Relaxed structures from a DFT study of an O vacancy near the interface of amorphous HfO2 on monolayer WSe2

They can include metastable forms and reference structures, such as a clean host or a free molecule. Learned potentials proposed many of the starting structures, and made any amorphous part.

A reaction's end (H9Hf50O103Se32W16, charge +1), relaxed in r2SCAN+rVV10:
210
Lattice="13.1978 0 0 0 11.4296 0 0 0 20.1295" pbc="T T T"
Se 6.943 3.488 1.535
Se 8.607 6.38 1.531
Se 1.979 0.629 1.632
Se 8.625 0.639 1.556
Se 11.917 0.637 1.598
Se 5.273 0.662 1.608
Se 0.353 3.487 1.6
Se 3.611 3.47 1.611
Se 10.282 3.483 1.564
Se 11.92 6.325 1.608
Se 1.978 6.359 1.609
Se 5.247 6.357 1.56
Se 0.353 9.214 1.61
Se 6.973 9.245 1.56
Se 10.266 9.228 1.582
Se 3.609 9.251 1.616
W 8.611 2.548 3.208
W 3.621 5.389 3.249
W 6.95 5.407 3.183
W 10.246 5.394 3.223
W 5.294 8.288 3.208
W 8.608 8.275 3.221
W 6.97 11.14 3.231
W 1.98 2.53 3.292
W 11.898 2.539 3.265
W 5.3 2.573 3.252
W 0.341 5.388 3.276
W 11.896 8.247 3.262
W 1.996 8.261 3.281
W 0.34 11.109 3.295
W 3.639 11.126 3.295
W 10.256 11.125 3.255
Se 5.305 6.367 4.837
Se 11.884 0.643 4.946
Se 5.338 0.673 4.93
Se 8.605 0.663 4.905
Se 0.326 3.497 4.949
Se 3.637 3.497 4.93
Se 6.987 3.526 4.859
Se 10.23 3.505 4.902
Se 1.983 6.348 4.928
Se 11.871 6.34 4.93
Se 8.586 6.355 4.859
Se 0.337 9.193 4.949
Se 3.671 9.202 4.934
Se 6.952 9.223 4.883
Se 10.24 9.211 4.919
Se 1.99 0.628 4.97
H 5.946 6.493 7.032
H 2.867 5.62 7.206
O 5.463 3.442 7.309
H 8.41 7.034 7.337
H 0.362 0.348 7.522
O 0.975 2.111 7.749
O 3.578 6.036 7.711
O 0.111 10.857 7.707
O 11.011 2.421 7.856
O 6.228 6.194 7.912
O 8.339 7.727 8.008
Hf 6.011 1.727 8.11
O 2.805 9.411 8.147
O 4.039 0.987 8.241
O 13.106 5.045 8.434
O 8.018 1.338 8.47
O 1.073 7.632 8.539
Hf 12.701 3.179 8.598
Hf 5.034 4.675 8.797
O 11.928 8.603 8.861
O 10.653 6.368 9.006
Hf 3.062 7.549 9.042
O 6.043 11.193 8.979
Hf 2.417 1.898 9.056
Hf 0.683 9.624 9.07
O 3.183 3.839 9.221
O 5.077 8.656 9.169
Hf 4.084 10.517 9.238
Hf 9.977 8.236 9.282
Hf 9.925 1.988 9.383
Hf 12.707 6.694 9.482
Hf 6.736 7.473 9.476
O 8.777 3.704 9.653
O 9.881 11.155 9.731
O 5.827 2.836 9.754
O 2.108 11.409 9.762
O 8.092 9.173 9.881
Hf 7.824 11.217 9.907
O 4.456 6.39 10.089
O 0.797 2.854 10.228
O 11.314 3.607 10.301
O 6.566 5.322 10.292
O 11.679 1.285 10.426
Hf 9.915 5.159 10.587
O 1.902 6.178 10.593
O 2.308 9.015 10.581
O 8.816 7.005 10.741
O 13.098 10.518 10.885
O 8.368 1.436 11.138
O 3.153 2.107 11.12
Hf 7.288 3.368 11.098
Hf 2.308 4.241 11.07
O 13.19 7.934 11.119
O 10.526 8.915 11.186
O 4.259 10.763 11.325
Hf 11.195 10.978 11.343
O 11.604 6.004 11.364
O 6.415 7.862 11.568
O 7.046 10.509 11.706
Hf 12.607 2.553 11.819
Hf 1.754 10.949 11.794
Hf 5.297 6.079 11.924
Hf 1.802 7.669 12.074
Hf 8.444 8.712 12.052
O 8.848 4.389 12.16
O 3.822 4.704 12.281
Hf 4.388 1.275 12.403
O 6.286 1.944 12.376
O 0.778 4.167 12.378
O 3.863 7.796 12.482
O 0.784 1.206 12.608
Hf 11.755 7.586 12.593
Hf 5.291 9.382 12.607
O 6.343 4.443 12.702
O 9.365 10.66 12.817
O 11.35 0.96 12.954
Hf 7.597 0.539 13.137
O 1.451 9.431 13.126
O 2.956 0.169 13.34
O 11.614 3.6 13.32
O 0.47 6.927 13.471
O 9.835 8.096 13.493
O 12.064 9.468 13.522
O 5.561 11.291 13.599
O 7.182 8.951 13.688
O 8.638 2.283 13.87
O 3.701 2.494 13.95
Hf 7.976 4.305 14.036
Hf 13.102 4.979 14.069
O 5.325 6.372 14.068
O 11.398 6.191 14.176
O 8.058 6.323 14.151
Hf 10.577 2.177 14.298
Hf 1.878 1.551 14.428
Hf 4.447 4.332 14.383
Hf 10.419 10.066 14.544
O 2.856 5.535 14.566
O 4.843 9.008 14.628
O 0.561 3.056 14.774
Hf 0.454 9.42 15.009
O 7.55 0.026 15.134
Hf 6.656 7.621 15.125
O 6.375 3.957 15.189
Hf 9.774 6.693 15.223
Hf 3.57 7.26 15.224
O 1.299 11.276 15.42
O 10.005 0.471 15.55
O 9.569 4.46 15.492
Hf 5.542 10.787 15.578
O 2.204 8.658 15.718
O 12.036 10.487 15.807
O 9.979 8.68 15.891
O 11.473 2.483 16.112
O 0.028 5.176 16.071
O 5.226 7.103 16.432
O 2.205 2.136 16.454
O 4.246 3.914 16.48
O 7.966 6.925 16.514
O 13.067 7.956 16.543
O 6.597 9.435 16.63
O 5.969 1.178 16.681
Hf 0.215 3.22 16.849
O 3.94 11.092 16.853
Hf 8.2 0.717 17.003
O 8.086 2.774 17.018
O 2.971 6.583 17.054
Hf 11.47 0.463 17.183
Hf 6.163 3.391 17.152
Hf 10.053 3.525 17.345
O 10.338 6.601 17.285
Hf 1.939 0.182 17.398
O 0.044 1.206 17.631
Hf 12.433 6.261 17.663
Hf 1.746 8.068 17.745
O 9.021 10.338 17.772
Hf 10.248 8.737 17.911
O 9.987 1.578 18.02
O 11.817 4.261 17.991
Hf 3.163 3.169 18.062
O 6.377 5.157 18.139
O 1.253 9.977 18.211
O 1.35 3.822 18.326
Hf 4.706 6.546 18.261
Hf 8.043 6.438 18.377
Hf 5.02 0.541 18.482
Hf 7.123 9.549 18.578
O 11.571 10.33 18.55
O 7.116 0.238 18.673
O 5.136 2.63 18.719
H 12.516 10.082 18.658
O 3.022 1.199 18.794
O 0.766 6.732 18.788
O 9.066 4.647 18.868
O 6.453 7.593 18.907
O 3.599 8.186 18.878
O 3.571 5.015 19.124
O 11.553 7.673 19.101
H 4.162 9.013 19.091
H 2.651 5.334 19.209
O 5.231 10.101 19.168
H 8.587 4.085 19.498
H 12.195 8.033 19.724

A reaction's end (H9Hf50O103Se32W16, charge +1), relaxed in r2SCAN+rVV10:
210
Lattice="13.1978 0 0 0 11.4296 0 0 0 20.1295" pbc="T T T"
Se 8.627 0.665 1.53
Se 6.945 3.515 1.521
Se 10.291 3.506 1.539
Se 8.605 6.419 1.477
Se 6.985 9.26 1.526
Se 10.27 9.251 1.523
Se 1.987 0.652 1.623
Se 5.281 0.69 1.596
Se 11.927 0.665 1.581
Se 0.361 3.51 1.581
Se 3.616 3.485 1.613
Se 1.99 6.385 1.604
Se 5.242 6.38 1.558
Se 11.93 6.37 1.553
Se 0.361 9.238 1.588
Se 3.613 9.277 1.623
W 5.313 2.597 3.246
W 8.618 2.58 3.187
W 11.902 2.568 3.244
W 0.34 5.416 3.247
W 3.622 5.407 3.247
W 6.958 5.436 3.165
W 10.254 5.43 3.18
W 5.309 8.313 3.207
W 8.621 8.31 3.183
W 11.893 8.277 3.228
W 10.261 11.138 3.221
W 6.977 11.153 3.21
W 1.979 2.552 3.283
W 1.994 8.286 3.275
W 0.345 11.13 3.279
W 3.647 11.155 3.29
Se 7.003 3.558 4.846
Se 5.314 6.389 4.827
Se 8.6 6.39 4.826
Se 5.356 0.695 4.923
Se 8.617 0.685 4.875
Se 11.881 0.667 4.92
Se 0.323 3.529 4.931
Se 3.638 3.515 4.922
Se 10.236 3.546 4.871
Se 1.976 6.368 4.913
Se 11.87 6.372 4.892
Se 0.328 9.215 4.932
Se 3.677 9.225 4.927
Se 6.974 9.243 4.87
Se 10.244 9.235 4.893
Se 1.989 0.65 4.96
H 5.917 6.533 7.015
H 2.863 5.691 7.139
O 5.435 3.453 7.284
H 8.414 7.049 7.319
H 0.352 0.364 7.515
O 3.547 6.066 7.711
O 0.097 10.881 7.729
O 0.963 2.126 7.759
O 10.991 2.47 7.839
O 6.188 6.23 7.898
O 8.338 7.724 8.009
Hf 5.982 1.725 8.059
O 4.018 0.991 8.245
O 2.779 9.428 8.174
O 7.991 1.34 8.446
O 13.095 5.051 8.484
Hf 12.687 3.18 8.611
O 1.047 7.657 8.556
Hf 5.007 4.691 8.765
O 11.914 8.631 8.885
O 10.641 6.391 9.002
O 6.022 11.191 8.955
Hf 2.407 1.918 9.063
Hf 3.033 7.557 9.053
Hf 0.661 9.649 9.088
O 3.166 3.852 9.221
O 5.047 8.647 9.195
Hf 9.903 1.994 9.347
Hf 9.968 8.261 9.285
Hf 4.07 10.521 9.254
Hf 12.691 6.712 9.504
Hf 6.736 7.477 9.465
O 8.761 3.712 9.615
O 5.803 2.844 9.71
O 9.86 11.161 9.712
O 2.094 0.002 9.787
O 8.074 9.178 9.866
Hf 7.799 11.218 9.881
O 4.382 6.357 10.109
O 0.796 2.872 10.244
O 11.291 3.63 10.325
O 6.546 5.35 10.253
O 11.686 1.31 10.352
Hf 9.893 5.173 10.564
O 1.845 6.216 10.611
O 2.278 9.05 10.613
O 8.793 7.02 10.744
O 13.062 10.552 10.918
Hf 7.262 3.351 11.034
O 8.359 1.426 11.103
O 3.152 2.12 11.133
Hf 2.285 4.277 11.067
O 13.158 7.97 11.149
O 10.497 8.943 11.205
O 4.285 10.768 11.338
Hf 11.155 11.047 11.338
O 11.561 6.049 11.363
O 6.384 7.86 11.568
O 7.051 10.484 11.703
Hf 12.578 2.597 11.817
Hf 1.707 10.997 11.801
Hf 5.273 6.079 11.91
Hf 8.426 8.719 12.049
O 8.819 4.372 12.118
Hf 1.77 7.702 12.089
O 6.279 1.916 12.322
O 3.77 4.736 12.314
Hf 4.387 1.266 12.394
O 0.78 4.213 12.391
O 3.828 7.82 12.522
O 0.763 1.242 12.647
O 6.294 4.422 12.628
Hf 11.723 7.613 12.604
Hf 5.276 9.37 12.631
O 9.363 10.657 12.849
O 11.287 1.105 12.861
Hf 7.608 0.521 13.113
O 1.389 9.483 13.152
O 2.947 0.17 13.345
O 11.692 3.65 13.353
O 0.457 6.996 13.52
O 9.777 8.092 13.517
O 11.987 9.513 13.605
O 5.585 11.292 13.628
O 7.15 8.901 13.709
O 8.576 2.22 13.812
O 3.709 2.498 13.949
Hf 7.913 4.227 13.957
Hf 13.151 5.022 14.124
O 11.415 6.198 14.142
O 5.298 6.355 14.072
O 8.022 6.231 14.231
Hf 10.53 2.302 14.301
Hf 1.898 1.571 14.427
Hf 4.402 4.352 14.376
O 2.796 5.549 14.597
Hf 10.322 9.995 14.613
O 4.817 9.015 14.673
O 0.661 3.128 14.812
Hf 0.437 9.481 14.999
O 6.32 3.896 15.132
O 7.644 11.358 15.131
O 9.628 4.207 15.169
Hf 9.787 6.538 15.226
Hf 3.545 7.262 15.236
Hf 6.687 7.575 15.18
O 1.259 11.279 15.429
O 10.063 0.536 15.498
Hf 5.625 10.745 15.582
O 2.053 8.552 15.736
O 10.105 8.487 15.963
O 11.931 10.367 15.992
O 11.528 2.513 16.108
O 13.133 5.186 16.166
O 5.214 7.061 16.428
O 2.281 2.115 16.457
O 4.268 3.973 16.518
O 8.045 6.953 16.603
O 6.674 9.356 16.631
O 6.074 1.187 16.666
O 12.883 8.052 16.807
O 4.029 11.106 16.84
Hf 8.284 0.815 16.911
O 8.146 2.841 16.904
Hf 0.283 3.194 16.871
O 10.375 5.772 17.013
Hf 6.205 3.409 17.112
O 2.951 6.575 17.074
Hf 11.452 0.6 17.215
Hf 10.105 3.706 17.258
Hf 2.001 0.175 17.405
O 0.128 1.207 17.622
Hf 11.194 8.895 17.651
O 9.651 10.572 17.686
Hf 1.704 7.994 17.82
Hf 12.367 5.991 17.945
O 9.987 1.682 18.03
Hf 3.22 3.159 18.076
O 6.433 5.145 18.121
O 11.922 4.011 18.194
O 1.414 9.956 18.249
O 1.427 3.852 18.313
Hf 4.704 6.469 18.254
O 7.295 0.055 18.527
Hf 5.099 0.557 18.462
Hf 8.084 6.414 18.461
Hf 6.955 9.434 18.638
H 9.543 10.71 18.645
O 5.223 2.613 18.694
O 11.927 10.54 18.713
O 3.113 1.179 18.786
O 11.15 7.379 18.807
O 9.062 4.583 18.907
O 0.757 6.676 18.886
O 6.376 7.514 18.924
O 3.564 8.089 18.923
H 12.875 10.467 18.942
O 3.615 4.966 19.172
H 4.027 8.918 19.207
O 5.199 10.13 19.223
H 2.699 5.276 19.321
H 8.661 3.979 19.549

A reaction's end (H9Hf50O103Se32W16, charge +1), relaxed in r2SCAN+rVV10:
210
Lattice="13.1978 0 0 0 11.4296 0 0 0 20.1295" pbc="T T T"
Se 8.641 0.639 1.536
Se 6.953 3.486 1.523
Se 10.306 3.48 1.539
Se 8.623 6.376 1.505
Se 6.982 9.241 1.548
Se 10.292 9.232 1.549
Se 1.994 0.628 1.618
Se 11.935 0.642 1.585
Se 5.293 0.66 1.591
Se 0.367 3.485 1.577
Se 3.625 3.459 1.604
Se 11.935 6.349 1.551
Se 2 6.361 1.593
Se 5.261 6.353 1.551
Se 0.37 9.218 1.584
Se 3.621 9.255 1.61
W 11.914 2.544 3.247
W 5.317 2.567 3.24
W 8.632 2.55 3.186
W 0.349 5.394 3.239
W 3.637 5.385 3.234
W 6.967 5.408 3.164
W 10.271 5.398 3.185
W 5.306 8.284 3.196
W 8.631 8.275 3.193
W 11.914 8.252 3.228
W 6.987 11.141 3.215
W 10.273 11.125 3.231
W 1.99 2.529 3.277
W 2.006 8.265 3.264
W 0.357 11.107 3.28
W 3.657 11.129 3.283
Se 7.008 3.527 4.841
Se 5.32 6.361 4.821
Se 8.611 6.354 4.829
Se 11.898 0.645 4.927
Se 5.357 0.671 4.92
Se 8.627 0.665 4.884
Se 0.338 3.509 4.928
Se 3.648 3.494 4.914
Se 10.248 3.515 4.877
Se 1.988 6.346 4.9
Se 11.887 6.346 4.894
Se 0.346 9.192 4.932
Se 3.682 9.202 4.921
Se 6.974 9.218 4.861
Se 10.26 9.21 4.891
Se 2.003 0.629 4.957
H 5.817 6.674 7.042
H 2.819 5.688 7.173
O 5.452 3.442 7.265
H 8.493 7.032 7.312
H 0.372 0.37 7.518
O 3.533 6.08 7.694
O 0.136 10.871 7.688
O 0.951 2.103 7.763
O 10.989 2.511 7.829
O 6.131 6.318 7.887
O 8.404 7.721 7.985
Hf 5.972 1.73 8.086
O 2.843 9.39 8.159
O 4.033 0.972 8.259
O 7.981 1.359 8.453
O 13.109 5.058 8.487
O 1.05 7.685 8.537
Hf 12.699 3.182 8.619
Hf 4.999 4.713 8.724
O 11.944 8.66 8.905
O 6.036 11.147 8.938
O 10.689 6.405 9.03
Hf 2.408 1.901 9.067
Hf 3.004 7.536 9.091
Hf 0.665 9.671 9.092
O 3.182 3.8 9.159
Hf 10.016 8.273 9.296
O 5.02 8.534 9.326
Hf 4.085 10.485 9.266
Hf 9.934 2.019 9.354
Hf 6.838 7.481 9.469
O 8.78 3.748 9.607
Hf 12.742 6.71 9.551
O 5.811 2.894 9.707
O 9.881 11.21 9.72
O 8.112 9.197 9.844
O 2.1 11.396 9.755
Hf 7.817 11.229 9.874
O 0.849 2.934 10.239
O 6.489 5.471 10.178
O 4.076 6.064 10.215
O 11.759 1.342 10.282
O 11.309 3.65 10.334
Hf 9.926 5.193 10.592
O 1.628 6.253 10.607
O 2.276 9.041 10.596
O 8.786 7.028 10.718
O 13.086 10.597 10.917
Hf 7.301 3.335 11.011
Hf 2.349 4.384 10.997
O 8.374 1.448 11.09
O 3.158 2.045 11.115
O 13.116 8.041 11.193
O 10.489 8.972 11.213
O 4.271 10.764 11.347
Hf 11.186 11.099 11.34
O 11.579 6.072 11.399
O 6.383 7.841 11.577
O 7.062 10.493 11.685
Hf 12.635 2.663 11.808
Hf 1.735 11.063 11.792
Hf 5.228 6.067 11.892
O 8.862 4.353 12.124
Hf 1.718 7.758 12.106
Hf 8.442 8.742 12.055
O 6.298 1.927 12.313
Hf 4.401 1.288 12.421
O 0.87 4.26 12.394
O 3.763 4.668 12.381
O 6.347 4.462 12.523
O 3.81 7.802 12.479
Hf 5.268 9.363 12.598
O 11.271 1.224 12.749
O 0.771 1.273 12.665
Hf 11.688 7.655 12.651
O 9.367 10.656 12.879
Hf 7.64 0.515 13.119
O 1.385 9.546 13.129
O 2.962 0.179 13.365
O 11.801 3.7 13.373
O 9.72 8.026 13.497
O 0.444 7.139 13.616
O 11.904 9.55 13.63
O 5.609 11.293 13.614
O 7.136 8.913 13.707
O 8.578 2.225 13.788
Hf 7.859 4.189 13.926
O 3.705 2.481 13.986
Hf 0.047 5.065 14.149
O 5.228 6.299 14.075
O 7.963 6.183 14.216
O 11.444 6.195 14.159
Hf 10.545 2.378 14.256
Hf 4.287 4.361 14.424
Hf 1.893 1.559 14.456
O 2.663 5.582 14.594
O 4.787 9 14.632
Hf 10.238 10.025 14.751
O 0.72 3.174 14.871
Hf 0.405 9.447 14.96
O 6.238 3.8 15.051
O 9.619 4.217 15.134
Hf 6.643 7.548 15.117
O 7.711 11.315 15.118
Hf 9.762 6.472 15.18
Hf 3.488 7.277 15.246
O 10.216 0.627 15.324
O 1.258 11.254 15.426
Hf 5.62 10.733 15.553
O 2.029 8.563 15.774
O 10.235 8.335 15.911
O 11.992 10.326 15.995
O 11.523 2.57 16.113
O 13.097 5.216 16.2
O 5.178 7.101 16.412
O 2.319 2.081 16.477
O 4.252 4.01 16.548
O 8.007 7.031 16.529
O 6.635 9.354 16.622
O 6.08 1.109 16.654
O 4.018 11.068 16.817
O 8.151 2.773 16.851
Hf 0.256 3.229 16.912
O 12.868 8.027 16.878
Hf 8.345 0.684 16.953
Hf 6.217 3.326 17.036
Hf 11.441 0.592 17.134
O 10.135 5.749 17.101
O 2.93 6.554 17.078
O 9.691 10.508 17.19
Hf 10.073 3.658 17.257
Hf 1.975 0.138 17.4
O 0.124 1.202 17.593
Hf 11.141 8.962 17.625
Hf 1.671 7.965 17.846
O 9.979 1.627 18.009
O 6.508 5.109 17.973
Hf 12.294 6.064 17.952
Hf 3.225 3.11 18.082
O 11.882 4.06 18.199
Hf 4.727 6.418 18.21
Hf 8.158 6.345 18.332
O 1.436 9.925 18.296
Hf 5.088 0.501 18.43
O 1.438 3.796 18.366
O 7.312 11.413 18.549
O 5.244 2.563 18.649
Hf 6.959 9.381 18.589
O 11.839 10.601 18.712
O 3.126 1.123 18.791
O 11.043 7.422 18.793
H 8.671 8.275 18.846
O 8.991 4.488 18.932
O 0.703 6.639 18.913
O 6.439 7.427 18.912
O 3.579 8.002 18.948
H 12.767 10.549 19.001
O 3.658 4.93 19.17
H 4.042 8.838 19.204
O 5.209 10.053 19.165
H 2.746 5.238 19.337
H 8.491 3.903 19.517

A reaction's end (H9Hf50O103Se32W16, charge +1), relaxed in HSE06+D3(BJ):
210
Lattice="13.1978 0 0 0 11.4296 0 0 0 20.1295" pbc="T T T"
Se 8.65 0.654 1.544
Se 6.964 3.5 1.538
Se 10.316 3.493 1.549
Se 8.633 6.388 1.522
Se 2.008 0.642 1.623
Se 5.302 0.674 1.603
Se 11.946 0.655 1.588
Se 0.38 3.498 1.583
Se 3.639 3.477 1.614
Se 2.013 6.373 1.603
Se 5.273 6.365 1.568
Se 11.946 6.362 1.56
Se 0.384 9.23 1.593
Se 10.301 9.243 1.556
Se 3.633 9.266 1.62
Se 6.992 9.252 1.562
W 5.328 2.582 3.235
W 8.642 2.563 3.183
W 11.926 2.555 3.238
W 0.361 5.407 3.232
W 3.649 5.399 3.234
W 6.978 5.42 3.166
W 10.281 5.411 3.181
W 5.317 8.296 3.195
W 8.641 8.287 3.189
W 11.925 8.266 3.22
W 10.284 11.138 3.221
W 6.998 11.154 3.209
W 2.004 2.543 3.268
W 2.019 8.277 3.259
W 0.369 11.121 3.269
W 3.667 11.142 3.277
Se 7.018 3.537 4.829
Se 5.333 6.377 4.811
Se 8.625 6.367 4.814
Se 6.986 9.233 4.842
Se 2.012 0.644 4.933
Se 5.366 0.683 4.895
Se 8.638 0.677 4.863
Se 11.909 0.657 4.902
Se 0.352 3.52 4.904
Se 3.659 3.506 4.895
Se 10.261 3.526 4.857
Se 1.999 6.357 4.883
Se 11.899 6.359 4.872
Se 0.357 9.207 4.908
Se 3.692 9.216 4.903
Se 10.272 9.224 4.868
H 5.851 6.628 7.043
H 2.848 5.723 7.13
O 5.437 3.453 7.275
H 8.475 7.045 7.32
H 0.369 0.362 7.528
O 3.539 6.09 7.69
O 0.137 10.867 7.696
O 0.952 2.117 7.775
O 10.982 2.51 7.839
O 6.148 6.298 7.899
O 8.389 7.729 7.992
Hf 5.965 1.743 8.085
O 2.819 9.411 8.175
O 4.024 0.986 8.267
O 7.973 1.356 8.449
O 13.086 5.057 8.492
Hf 12.688 3.184 8.622
O 1.048 7.679 8.557
Hf 4.989 4.717 8.742
O 11.933 8.642 8.908
O 6.026 11.176 8.941
O 10.671 6.402 9.029
Hf 2.404 1.914 9.077
Hf 3.016 7.553 9.075
Hf 0.661 9.661 9.094
O 3.166 3.829 9.194
Hf 9.999 8.265 9.303
O 5.027 8.58 9.279
Hf 4.082 10.501 9.269
Hf 9.912 2.019 9.351
Hf 12.728 6.709 9.55
Hf 6.812 7.489 9.474
O 8.765 3.739 9.62
O 5.805 2.897 9.706
O 9.861 11.211 9.724
O 8.099 9.198 9.847
O 2.103 11.414 9.787
Hf 7.803 11.233 9.876
O 0.821 2.913 10.247
O 6.497 5.444 10.21
O 4.163 6.178 10.178
O 11.722 1.338 10.302
O 11.293 3.646 10.337
Hf 9.911 5.19 10.582
O 1.672 6.225 10.627
O 2.268 9.041 10.608
O 8.783 7.039 10.717
O 13.063 10.588 10.914
Hf 7.277 3.346 11.026
Hf 2.311 4.332 11.043
O 8.355 1.448 11.087
O 3.157 2.097 11.127
O 13.122 8.017 11.192
O 10.482 8.977 11.217
O 4.295 10.767 11.345
Hf 11.161 11.096 11.341
O 11.556 6.076 11.389
O 6.373 7.856 11.567
O 7.074 10.494 11.698
Hf 12.602 2.633 11.815
Hf 1.698 11.032 11.805
Hf 5.231 6.083 11.899
O 8.821 4.38 12.114
Hf 1.727 7.729 12.1
Hf 8.444 8.748 12.06
O 6.286 1.916 12.312
Hf 4.391 1.275 12.408
O 0.836 4.213 12.416
O 3.753 4.714 12.365
O 3.812 7.816 12.508
O 6.306 4.447 12.569
Hf 5.274 9.367 12.618
O 0.752 1.253 12.669
Hf 11.693 7.641 12.652
O 11.266 1.202 12.772
O 9.369 10.655 12.891
Hf 7.632 0.52 13.123
O 1.375 9.514 13.143
O 2.942 0.185 13.343
O 11.755 3.681 13.364
O 9.728 8.046 13.509
O 0.448 7.048 13.567
O 5.6 11.294 13.623
O 7.136 8.907 13.702
O 11.928 9.516 13.655
O 8.579 2.234 13.773
Hf 7.874 4.204 13.933
O 3.7 2.488 13.963
Hf 13.183 5.034 14.146
O 5.26 6.323 14.081
O 7.977 6.193 14.24
O 11.421 6.191 14.155
Hf 10.53 2.358 14.277
Hf 1.89 1.574 14.446
Hf 4.351 4.352 14.4
O 2.754 5.558 14.631
O 4.811 9.004 14.656
Hf 10.265 10.007 14.743
O 0.682 3.153 14.878
Hf 0.425 9.466 14.982
O 6.281 3.804 15.081
Hf 6.653 7.564 15.136
O 7.693 11.338 15.125
O 9.613 4.207 15.15
Hf 9.76 6.478 15.206
O 10.205 0.611 15.344
Hf 3.518 7.266 15.255
O 1.277 11.262 15.426
Hf 5.629 10.747 15.569
O 2.024 8.533 15.767
O 10.25 8.337 15.92
O 11.996 10.331 16.002
O 11.505 2.561 16.132
O 13.074 5.208 16.194
O 5.199 7.095 16.428
O 2.318 2.082 16.465
O 4.284 3.973 16.533
O 8.02 7.052 16.547
O 6.643 9.374 16.644
O 6.096 1.108 16.687
O 4.032 11.084 16.833
O 8.161 2.758 16.881
Hf 0.246 3.227 16.921
O 12.873 8.03 16.893
Hf 8.349 0.674 16.972
Hf 6.233 3.331 17.061
O 10.122 5.737 17.113
O 2.955 6.575 17.098
Hf 11.438 0.586 17.152
O 9.704 10.507 17.227
Hf 10.07 3.649 17.285
Hf 1.986 0.157 17.4
O 0.124 1.205 17.589
Hf 11.149 8.966 17.635
Hf 1.68 7.97 17.85
O 9.984 1.619 18.029
O 6.513 5.119 17.986
Hf 12.3 6.07 17.954
Hf 3.236 3.117 18.066
O 11.886 4.066 18.205
Hf 4.735 6.437 18.232
O 1.452 3.8 18.348
Hf 8.159 6.351 18.346
O 1.44 9.933 18.271
Hf 5.096 0.507 18.449
Hf 6.958 9.386 18.613
O 7.32 11.408 18.573
O 5.246 2.567 18.661
O 11.877 10.593 18.716
O 3.133 1.139 18.786
O 11.042 7.42 18.788
O 0.705 6.644 18.909
O 6.447 7.431 18.934
H 8.668 8.275 18.883
H 12.816 10.528 18.949
O 8.987 4.495 18.955
O 3.582 8.016 18.968
O 3.67 4.929 19.166
H 4.043 8.848 19.22
O 5.214 10.062 19.185
H 2.76 5.229 19.326
H 8.499 3.925 19.557
